Relaxed structures from a DFT study of these cases:
- an O vacancy with 2 N in place of 2 O beside it near the interface of Al2O3 on Si(001)
- an O vacancy near the interface of Al2O3 on Si(001)

They can include metastable forms and reference structures, such as a clean host or a free molecule. Learned potentials proposed many of the starting structures, and made any amorphous part.

A periodic cell (Al54H4N2O90Si104, charge +1, net moment 1 μB), relaxed in r2SCAN:
254
Lattice="10.8885 0 0 0 10.8885 0 0.0498 0.3116 31.9149" pbc="T T T"
O 1.472 4.26 0.011
O 4.049 7.1 0.095
Si 8.371 2.579 0.54
Si 0.25 5.297 0.512
Si 5.116 5.924 0.52
Si 6.014 10.434 0.484
Si 7.748 8.766 0.615
Si 10.701 0.435 0.67
Si 2.577 3.195 0.666
Si 3.053 8.262 0.691
Si 6.878 1.335 1.834
Si 1.399 6.964 1.786
Si 6.823 6.975 1.816
Si 1.447 1.553 1.93
Si 9.583 4.16 1.859
Si 9.504 9.691 1.867
Si 4.117 4.341 1.965
Si 4.325 9.678 1.985
Si 5.53 2.841 3.132
Si 8.226 5.592 3.137
Si 2.86 0.161 3.209
Si 0.052 8.314 3.151
Si 8.225 0.133 3.333
Si 0.028 2.853 3.304
Si 2.724 5.662 3.291
Si 5.562 8.266 3.352
Si 6.881 4.215 4.515
Si 9.581 6.955 4.537
Si 1.441 9.673 4.523
Si 4.178 1.538 4.576
Si 1.405 4.245 4.621
Si 9.591 1.494 4.663
Si 4.13 6.953 4.651
Si 6.903 9.638 4.687
Si 0.102 0.119 5.942
Si 2.797 2.874 5.945
Si 0.045 5.613 5.949
Si 5.521 5.554 5.924
Si 5.515 0.158 5.965
Si 8.219 2.89 5.952
Si 2.775 8.338 5.954
Si 8.274 8.28 5.991
Si 1.447 1.491 7.304
Si 6.879 1.519 7.327
Si 4.168 4.219 7.3
Si 9.591 4.239 7.311
Si 6.879 6.913 7.305
Si 1.429 6.963 7.311
Si 4.144 9.681 7.314
Si 9.644 9.658 7.317
Si 2.814 5.589 8.649
Si 2.79 0.134 8.687
Si 8.28 0.149 8.656
Si 0.07 2.856 8.656
Si 5.505 2.872 8.685
Si 8.241 5.581 8.686
Si 0.095 8.318 8.695
Si 5.52 8.3 8.652
Si 4.152 1.491 10.027
Si 1.452 4.217 9.991
Si 6.889 4.216 10.037
Si 4.169 6.94 10.03
Si 9.61 6.957 10.023
Si 6.91 9.666 9.987
Si 9.62 1.499 10.058
Si 1.439 9.67 10.073
Si 5.572 0.15 11.343
Si 0.1 5.586 11.341
Si 2.765 2.828 11.378
Si 8.222 2.846 11.412
Si 5.567 5.602 11.403
Si 2.809 8.291 11.406
Si 8.267 8.333 11.389
Si 0.083 0.142 11.459
Si 4.196 4.17 12.654
Si 9.612 4.248 12.678
Si 1.426 6.916 12.746
Si 4.233 9.675 12.666
Si 1.429 1.513 12.839
Si 6.898 1.452 12.797
Si 6.919 6.997 12.774
Si 9.578 9.678 12.813
Si 2.851 5.492 13.993
Si 5.473 2.794 14.128
Si 10.831 2.902 14.144
Si 8.378 5.636 14.114
Si 0.049 8.275 14.135
Si 5.582 8.417 14.121
Si 2.947 11.012 14.077
Si 8.21 11.003 14.265
Si 6.783 4.377 15.208
Si 4.202 6.92 15.236
Si 1.526 9.646 15.324
Si 1.49 4.16 15.36
Si 4.239 1.429 15.633
Si 9.448 1.585 15.639
Si 9.634 6.966 15.643
Si 6.808 9.729 15.703
Si 0.535 0.57 16.373
Si 2.232 2.264 16.597
Si 2.723 8.099 16.629
Si 0.538 5.793 16.733
Si 5.748 5.829 16.655
Si 7.956 8.088 17.011
O 1.59 7.002 17.12
Si 5.859 0.622 17.292
O 6.865 6.874 17.253
H 5.005 5.173 17.744
H 0.225 0.268 17.801
Si 8.197 1.76 17.844
O 3.623 8.664 17.808
O 2.166 2.378 18.247
O 0.399 5.05 18.168
O 8.085 3.264 18.416
O 8.482 8.681 18.395
N 5.268 0.406 18.854
N 8.588 0.74 19.237
Al 1.571 0.889 19.281
Al 0.949 3.678 19.278
O 1.52 10.059 19.259
Al 3.773 8.271 19.481
O 0.266 2.072 19.648
O 5.504 7.682 19.597
O 2.387 4.69 19.677
O 5.297 4.811 19.827
Al 1.131 6.105 19.778
Al 6.787 0.8 19.859
O 7.904 5.575 19.875
Al 8.613 9.583 19.897
O 2.253 7.505 19.997
Al 7.635 3.763 20.148
Al 6.259 6.183 20.078
O 10.688 7.287 20.096
Al 0.853 8.839 20.349
O 6.515 2.402 20.43
Al 4.284 0.203 20.452
O 0.064 4.792 20.509
O 2.761 1.078 20.584
Al 9.752 1.568 20.583
Al 3.834 4.467 20.62
Al 9.178 6.528 20.733
O 10.137 9.749 20.737
O 7.05 10.138 20.691
O 4.262 9.377 20.782
O 8.141 8.021 21.101
Al 5.997 8.662 21.095
O 9.04 3.104 21.17
O 4.056 3.066 21.675
O 6.068 6.7 21.806
O 5.244 0.732 21.876
O 10.526 0.956 22.047
O 3.399 5.561 22.032
Al 2.638 2.043 22.054
Al 5.791 2.545 22.132
O 6.897 4.104 22.11
O 1.335 9.277 22.109
O 1.421 3.333 22.214
Al 10.509 4.383 22.177
O 9.091 5.634 22.291
Al 10.56 10.059 22.507
Al 4.643 6.503 22.804
O 6.192 9.105 22.842
O 7.351 1.671 22.924
Al 8.214 8.414 22.888
Al 6.675 10.911 22.881
Al 8.304 3.136 22.98
Al 2.167 4.73 22.997
O 0.715 5.675 23.054
Al 7.234 5.569 23.157
O 10 8.322 23.168
O 8.356 10.195 23.248
O 3.937 7.972 23.326
O 2.036 1.072 23.369
Al 2.399 8.817 23.405
O 10.049 3.153 23.495
Al 0.263 1.716 23.641
O 5.273 2.751 23.98
O 5.472 5.585 24.02
Al 10.886 7.021 23.971
O 7.666 7.142 23.989
Al 4.962 9.216 24.298
O 10.674 10.856 24.261
O 2.952 4.101 24.416
O 7.932 4.332 24.36
O 5.751 10.858 24.507
O 1.439 7.905 24.595
O 3.203 9.894 24.612
Al 4.716 4.218 24.723
Al 9.065 10.488 24.857
Al 2.156 0.491 25.104
Al 5.075 1.439 25.1
O 0.982 2.041 25.411
O 10.238 6.172 25.371
Al 8.851 5.08 25.618
O 3.441 1.619 25.712
Al 7.365 7.69 25.667
O 5.679 8.313 25.675
O 8.521 9.054 25.728
Al 2.271 3.181 25.881
O 8.537 0.626 26.204
Al 1.94 8.427 26.244
O 1.438 10.22 26.423
O 4.454 4.361 26.495
O 1.827 4.943 26.531
O 7.7 6.116 26.47
O 5.86 2.041 26.576
O 9.856 4.246 26.837
O 3.43 7.46 26.776
Al 0.259 5.743 26.931
Al 3.358 5.722 27.081
Al 7.335 1.389 27.191
O 0.755 7.52 27.213
Al 5.159 8.129 27.441
Al 8.206 9.763 27.393
Al 4.697 2.878 27.681
O 7.224 8.305 27.717
Al 0.394 10.881 27.72
O 2.701 2.919 27.759
Al 9.658 2.989 28.007
O 9.927 9.737 27.97
O 7.948 2.662 28.191
Al 7.592 6.603 28.195
O 7.028 10.904 28.228
O 10.597 1.526 28.346
O 5.624 6.554 28.27
O 4.648 9.44 28.403
Al 10.612 8.144 28.517
O 9.408 6.901 28.566
O 0.504 5.231 28.698
O 4.405 1.365 28.776
Al 1.888 4.202 28.932
O 3.291 5.295 28.866
O 1.779 10.942 28.916
Al 2.677 1.548 28.951
O 5.576 3.783 28.96
Al 5.43 10.77 29.124
O 7.938 5.23 29.31
Al 4.981 5.406 29.419
Al 7.257 3.644 29.539
Al 9.792 5.413 29.629
O 9.895 3.52 29.698
O 1.63 2.684 29.925
O 0.555 8.574 29.914
Al 10.831 2.068 30.178
Al 1.403 9.941 30.363
O 5.699 10.94 30.841
O 0.39 0.421 31.026
O 5.531 5.548 31.031
H 8.22 8.702 31.146
O 7.523 3.16 31.16
O 10.284 6.02 31.176
H 3.454 2.89 31.508
O 2.636 9.63 31.484
O 9.783 1.978 31.882

A periodic cell (Al54H4N2O90Si104, charge +1, net moment 1 μB), relaxed in r2SCAN:
254
Lattice="10.8885 0 0 0 10.8885 0 0.0498 0.3116 31.9149" pbc="T T T"
O 1.456 4.236 0.02
O 4.026 7.073 0.105
Si 8.362 2.568 0.543
Si 0.241 5.286 0.525
Si 5.103 5.907 0.532
Si 5.997 10.422 0.49
Si 7.725 8.749 0.632
Si 10.69 0.428 0.678
Si 2.559 3.176 0.696
Si 3.038 8.241 0.708
Si 6.86 1.324 1.84
Si 1.38 6.948 1.81
Si 6.798 6.96 1.839
Si 9.563 4.151 1.868
Si 9.485 9.68 1.877
Si 1.421 1.538 1.958
Si 4.1 4.326 1.984
Si 4.305 9.664 1.996
Si 2.83 0.137 3.228
Si 5.505 2.818 3.153
Si 8.198 5.572 3.156
Si 0.022 8.295 3.171
Si 8.196 0.117 3.348
Si 10.884 2.839 3.324
Si 2.701 5.642 3.315
Si 5.532 8.251 3.372
Si 6.85 4.197 4.539
Si 1.408 9.655 4.547
Si 4.143 1.513 4.6
Si 1.374 4.227 4.647
Si 9.548 6.935 4.562
Si 9.556 1.48 4.685
Si 4.1 6.939 4.678
Si 6.87 9.62 4.71
Si 5.486 5.533 5.949
Si 0.062 0.1 5.965
Si 5.471 0.129 5.994
Si 2.758 2.848 5.971
Si 8.179 2.87 5.98
Si 10.896 5.59 5.977
Si 2.736 8.318 5.98
Si 8.233 8.254 6.016
Si 1.402 1.469 7.34
Si 6.829 1.497 7.348
Si 4.127 4.196 7.325
Si 9.548 4.218 7.347
Si 1.388 6.946 7.339
Si 6.839 6.885 7.344
Si 9.598 9.638 7.34
Si 4.096 9.652 7.359
Si 2.738 0.111 8.73
Si 8.217 0.12 8.671
Si 0.018 2.828 8.691
Si 5.458 2.846 8.711
Si 2.769 5.565 8.669
Si 8.196 5.551 8.732
Si 0.045 8.296 8.717
Si 5.468 8.259 8.694
Si 1.403 4.203 10.015
Si 6.856 9.639 10.016
Si 4.102 1.476 10.068
Si 9.541 1.467 10.083
Si 6.839 4.174 10.085
Si 4.123 6.883 10.082
Si 9.566 6.947 10.063
Si 1.37 9.646 10.115
Si 5.519 0.121 11.371
Si 2.715 2.832 11.404
Si 0.05 5.562 11.369
Si 2.746 8.249 11.422
Si 8.201 8.309 11.421
Si 10.865 0.112 11.489
Si 8.156 2.792 11.47
Si 5.518 5.534 11.466
Si 9.537 4.241 12.702
Si 4.162 9.643 12.673
Si 1.321 1.524 12.809
Si 4.163 4.087 12.758
Si 1.376 6.885 12.788
Si 6.895 6.943 12.806
Si 6.812 1.399 12.883
Si 9.473 9.659 12.891
Si 2.831 5.481 14.027
Si 2.804 11.005 13.977
Si 5.528 8.361 14.088
Si 10.788 2.939 14.152
Si 8.284 5.564 14.16
Si 10.84 8.225 14.152
Si 5.419 2.695 14.258
Si 8.068 10.943 14.397
Si 4.229 6.881 15.289
Si 1.431 9.653 15.26
Si 6.88 4.141 15.375
Si 1.459 4.175 15.394
Si 4.029 1.236 15.647
Si 9.467 1.552 15.64
Si 9.595 6.892 15.682
Si 6.675 9.538 15.818
Si 0.518 0.541 16.42
Si 2.758 8.21 16.488
Si 2.172 2.267 16.602
Si 5.738 5.691 16.645
Si 0.603 5.881 16.729
O 1.67 7.124 17.121
Si 7.919 7.929 17.053
Si 4.929 10.524 17.282
O 6.844 6.688 17.416
O 3.757 9.09 17.631
H 4.879 5.061 17.665
H 0.215 0.2 17.843
Si 8.758 1.963 17.942
O 0.506 5.156 18.19
O 2.165 2.429 18.265
O 8.479 8.59 18.408
O 8.292 3.376 18.469
N 5.202 0.293 18.808
N 8.648 0.783 19.156
Al 1.608 0.944 19.285
Al 0.994 3.721 19.282
O 1.671 10.099 19.26
Al 3.786 8.445 19.396
O 5.48 7.807 19.463
Al 6.803 0.777 19.636
O 0.249 2.101 19.624
O 2.433 4.724 19.703
Al 1.197 6.149 19.727
O 5.395 4.858 19.805
O 2.326 7.574 19.835
O 7.956 5.618 19.889
Al 6.311 6.296 19.889
Al 8.65 9.455 19.918
O 10.778 7.336 20.122
Al 7.636 3.811 20.2
O 6.558 2.359 20.342
Al 0.917 8.888 20.321
Al 4.297 0.25 20.488
O 0.065 4.852 20.493
O 2.78 1.143 20.602
Al 9.776 1.553 20.622
Al 3.919 4.52 20.589
O 7.079 10.136 20.567
Al 9.282 6.497 20.728
O 10.196 9.824 20.681
O 4.24 9.416 20.809
O 8.269 8.026 21.099
Al 5.96 8.708 21.058
O 9.076 3.099 21.18
O 4.124 3.111 21.645
O 6.056 6.839 21.646
O 5.269 0.754 21.893
O 3.453 5.62 21.989
O 10.585 0.969 22.062
Al 2.686 2.118 22.063
Al 5.844 2.543 22.087
O 6.949 4.11 22.054
O 1.38 9.29 22.087
O 1.473 3.412 22.159
Al 10.59 4.396 22.179
O 9.14 5.624 22.302
Al 10.603 10.067 22.498
Al 4.715 6.56 22.728
O 6.238 9.153 22.799
O 7.401 1.691 22.891
Al 8.254 8.432 22.867
Al 6.718 10.943 22.871
Al 8.375 3.137 22.965
Al 2.23 4.796 22.963
O 0.768 5.72 23.041
Al 7.32 5.558 23.135
O 10.044 8.346 23.164
O 8.409 10.22 23.209
O 3.989 7.995 23.323
O 2.077 1.137 23.37
Al 2.452 8.844 23.393
O 10.119 3.163 23.495
Al 0.304 1.713 23.675
O 5.332 2.775 23.949
O 5.542 5.592 23.911
O 7.686 7.153 23.946
Al 0.047 7.051 23.975
O 7.981 4.325 24.338
Al 5.01 9.248 24.279
O 10.716 10.861 24.262
O 3.002 4.122 24.368
O 5.817 10.882 24.503
O 1.487 7.943 24.587
O 3.262 9.947 24.564
Al 4.768 4.251 24.672
Al 9.099 10.495 24.839
Al 2.223 0.519 25.105
Al 5.137 1.472 25.081
O 1.034 2.053 25.425
O 10.272 6.181 25.357
Al 8.895 5.076 25.607
Al 7.396 7.691 25.642
O 5.714 8.322 25.645
O 3.502 1.656 25.695
O 8.548 9.057 25.687
Al 2.326 3.213 25.864
O 8.56 0.628 26.181
Al 1.979 8.437 26.249
O 4.491 4.384 26.449
O 7.728 6.112 26.436
O 1.505 10.235 26.418
O 1.866 4.965 26.488
O 5.913 2.068 26.56
O 9.896 4.244 26.822
O 3.47 7.472 26.76
Al 0.296 5.746 26.922
Al 3.393 5.732 27.064
Al 7.373 1.397 27.188
O 0.792 7.524 27.199
Al 5.199 8.136 27.42
Al 8.236 9.771 27.362
Al 4.732 2.891 27.659
O 7.264 8.303 27.676
Al 0.44 10.886 27.717
O 2.746 2.943 27.75
O 9.962 9.74 27.92
Al 9.7 2.993 28.006
O 7.988 2.669 28.184
Al 7.625 6.599 28.171
O 7.064 10.906 28.214
O 10.628 1.526 28.342
O 5.661 6.563 28.256
O 4.688 9.453 28.371
O 9.445 6.892 28.529
Al 10.634 8.151 28.492
O 0.544 5.229 28.681
O 4.444 1.374 28.751
O 3.324 5.31 28.846
Al 2.716 1.56 28.944
O 5.608 3.801 28.935
Al 1.928 4.209 28.947
O 1.817 10.952 28.921
Al 5.462 10.775 29.118
O 7.97 5.234 29.293
Al 5.013 5.421 29.414
Al 7.284 3.65 29.53
Al 9.825 5.416 29.622
O 9.931 3.527 29.694
O 1.661 2.686 29.913
O 0.563 8.6 29.886
Al 10.857 2.072 30.189
Al 1.418 9.952 30.369
O 5.699 10.929 30.837
O 0.406 0.429 31.031
O 5.535 5.549 31.033
O 7.535 3.157 31.147
O 10.307 6.024 31.167
H 8.193 8.68 31.162
H 3.434 2.86 31.54
O 2.635 9.604 31.49
O 9.779 1.971 31.877

A periodic cell (Al54H4N2O90Si104, charge -1, net moment 1 μB), relaxed in r2SCAN:
254
Lattice="10.8885 0 0 0 10.8885 0 0.0498 0.3116 31.9149" pbc="T T T"
O 1.409 4.222 0.067
O 4.016 7.095 0.111
Si 8.356 2.582 0.543
Si 0.21 5.29 0.535
Si 5.088 5.923 0.534
Si 5.996 10.426 0.5
Si 7.722 8.755 0.638
Si 10.683 0.453 0.668
Si 2.537 3.176 0.693
Si 3.026 8.257 0.719
Si 6.854 1.338 1.837
Si 1.365 6.958 1.801
Si 6.786 6.972 1.841
Si 9.539 4.163 1.881
Si 9.484 9.697 1.864
Si 1.412 1.544 1.963
Si 4.084 4.334 1.97
Si 4.3 9.676 2.003
Si 5.495 2.835 3.14
Si 2.823 0.148 3.23
Si 8.181 5.587 3.162
Si 0.016 8.312 3.161
Si 8.194 0.131 3.335
Si 10.874 2.852 3.321
Si 2.689 5.653 3.301
Si 5.526 8.265 3.374
Si 6.831 4.21 4.535
Si 1.397 9.666 4.542
Si 4.137 1.535 4.587
Si 1.364 4.244 4.635
Si 9.539 6.956 4.55
Si 9.546 1.493 4.676
Si 4.086 6.95 4.665
Si 6.869 9.641 4.697
Si 5.469 5.552 5.941
Si 0.052 0.116 5.955
Si 5.473 0.156 5.974
Si 2.752 2.87 5.955
Si 8.168 2.882 5.967
Si 10.888 5.61 5.959
Si 2.727 8.329 5.97
Si 8.229 8.278 6.004
Si 1.395 1.492 7.316
Si 6.826 1.515 7.343
Si 4.112 4.218 7.316
Si 9.536 4.238 7.319
Si 6.827 6.915 7.318
Si 1.376 6.958 7.328
Si 4.096 9.679 7.322
Si 9.59 9.658 7.333
Si 2.74 0.132 8.69
Si 8.213 0.137 8.673
Si 5.455 2.875 8.693
Si 10.897 2.853 8.662
Si 2.753 5.582 8.668
Si 8.185 5.579 8.695
Si 0.038 8.313 8.705
Si 5.462 8.298 8.664
Si 4.094 1.5 10.027
Si 1.372 4.218 10.008
Si 4.114 6.934 10.043
Si 9.543 6.963 10.036
Si 6.843 9.658 10.016
Si 9.552 1.495 10.063
Si 6.83 4.222 10.053
Si 1.389 9.665 10.074
Si 0.017 0.126 11.443
Si 5.5 0.163 11.352
Si 2.697 2.831 11.37
Si 8.163 2.847 11.42
Si 0.018 5.595 11.362
Si 5.507 5.606 11.42
Si 2.749 8.282 11.41
Si 8.186 8.307 11.416
Si 4.119 4.166 12.648
Si 9.526 4.265 12.706
Si 4.166 9.673 12.668
Si 1.361 1.501 12.806
Si 6.814 1.475 12.806
Si 1.359 6.919 12.764
Si 6.874 6.962 12.834
Si 9.521 9.658 12.807
Si 2.793 5.504 13.993
Si 5.391 2.846 14.111
Si 10.789 2.899 14.098
Si 5.527 8.436 14.121
Si 2.821 10.974 14.055
Si 8.231 5.55 14.203
Si 10.86 8.259 14.159
Si 8.175 11.023 14.218
Si 4.12 6.965 15.234
Si 1.441 4.141 15.353
Si 1.398 9.666 15.376
Si 4.128 1.409 15.521
Si 6.78 4.164 15.47
Si 9.407 1.631 15.576
Si 9.575 6.896 15.652
Si 6.807 9.748 15.68
Si 0.398 0.581 16.451
Si 2.166 2.215 16.57
Si 5.643 5.864 16.605
Si 2.645 8.114 16.613
Si 0.511 5.747 16.783
Si 7.615 2.542 16.998
Si 7.937 8.069 17.026
Si 5.84 0.714 17.117
O 1.542 6.984 17.141
O 6.798 6.891 17.229
H 4.868 5.318 17.735
O 3.602 8.663 17.762
H 0.128 0.257 17.875
O 2.232 2.324 18.217
O 0.443 4.975 18.219
O 7.824 3.211 18.444
O 8.517 8.606 18.422
N 5.479 0.458 18.726
Al 1.155 3.576 19.279
O 1.619 10.001 19.297
Al 1.725 0.832 19.37
N 8.754 0.511 19.548
O 2.587 4.674 19.529
Al 3.753 8.364 19.455
O 5.492 7.75 19.583
Al 7.035 0.879 19.709
O 0.418 2.018 19.724
O 5.505 4.754 19.84
O 7.933 5.668 19.819
Al 1.226 6.019 19.753
Al 8.88 9.627 19.842
Al 6.29 6.266 19.991
O 2.307 7.456 19.977
O 10.736 7.159 20.068
Al 7.445 3.8 20.154
Al 0.976 8.744 20.378
Al 4.639 0.229 20.482
O 3.042 1.081 20.491
O 6.462 2.311 20.514
Al 9.811 1.571 20.58
Al 3.962 4.472 20.571
O 0.425 4.627 20.619
Al 9.114 6.712 20.654
O 4.246 9.416 20.786
O 10.316 9.549 20.809
O 6.562 10.481 20.935
O 9.018 3.151 21.079
O 8.076 8.252 21.052
Al 5.982 8.728 21.114
O 4.167 3.184 21.715
O 6.107 6.71 21.757
O 10.597 0.911 22.049
O 3.407 5.571 21.974
Al 3.1 1.767 22.142
O 6.941 4.119 22.092
Al 10.414 4.508 22.103
O 1.445 9.156 22.133
O 4.886 0.893 22.22
Al 5.813 2.581 22.216
O 9.095 5.763 22.177
O 1.705 3.009 22.429
Al 10.719 10.02 22.526
Al 4.667 6.499 22.75
Al 6.652 10.917 22.849
Al 8.353 3.103 22.911
Al 2.221 4.609 22.934
Al 8.229 8.482 22.905
O 6.227 9.07 22.9
O 7.322 1.689 22.958
O 0.746 5.581 23.052
Al 7.271 5.596 23.114
O 10.017 8.289 23.164
O 2.172 0.779 23.311
O 10.117 3.196 23.33
O 4.005 7.968 23.331
O 8.362 10.236 23.283
Al 0.54 1.873 23.372
Al 2.463 8.77 23.458
Al 0.055 6.987 23.936
O 5.527 5.614 23.979
O 7.718 7.147 23.969
O 5.324 2.814 24.062
O 8.031 4.359 24.291
O 10.82 10.708 24.277
Al 5.015 9.178 24.352
O 3.007 4.233 24.472
O 1.485 7.825 24.599
O 5.761 10.829 24.551
Al 4.771 4.288 24.752
O 3.198 9.709 24.841
Al 9.177 10.473 24.843
Al 2.075 0.426 25.064
Al 5.073 1.427 25.083
O 1.03 2.084 25.227
O 10.293 6.17 25.368
O 3.422 1.572 25.632
Al 8.906 5.081 25.593
Al 7.432 7.681 25.644
O 5.747 8.274 25.706
O 8.581 9.042 25.736
Al 2.33 3.138 25.804
O 8.598 0.603 26.211
Al 2.051 8.483 26.192
O 4.547 4.393 26.524
O 7.75 6.11 26.459
O 1.429 10.249 26.473
O 5.861 2.002 26.584
O 1.863 4.884 26.663
O 9.892 4.243 26.824
O 3.498 7.45 26.79
Al 0.295 5.788 26.935
Al 3.425 5.726 27.081
Al 7.361 1.368 27.159
O 0.839 7.552 27.203
Al 8.248 9.761 27.384
Al 5.219 8.118 27.459
O 2.787 2.865 27.691
Al 4.749 2.88 27.689
O 7.272 8.308 27.746
Al 0.405 10.874 27.758
Al 9.672 2.988 27.983
O 9.948 9.735 28.01
O 7.964 2.659 28.157
Al 7.636 6.606 28.185
O 7.065 10.904 28.228
O 10.626 1.539 28.331
O 5.682 6.548 28.295
O 4.692 9.428 28.42
O 9.46 6.9 28.539
Al 10.671 8.145 28.503
Al 1.914 4.213 28.736
O 0.515 5.259 28.709
O 4.449 1.364 28.805
Al 2.72 1.552 28.934
O 3.339 5.277 28.855
O 5.623 3.777 28.976
O 1.802 10.957 28.95
Al 5.47 10.768 29.125
O 7.974 5.236 29.306
Al 5.018 5.396 29.426
Al 7.309 3.641 29.522
Al 9.822 5.42 29.62
O 9.894 3.52 29.681
O 1.656 2.734 29.834
O 0.574 8.583 29.928
Al 10.878 2.103 30.152
Al 1.409 9.958 30.381
O 5.712 10.921 30.851
O 0.402 0.46 31.028
O 5.528 5.556 31.05
O 7.526 3.162 31.154
O 10.262 6.017 31.189
H 8.18 8.686 31.167
H 3.388 2.851 31.528
O 2.616 9.643 31.527
O 9.776 1.998 31.891
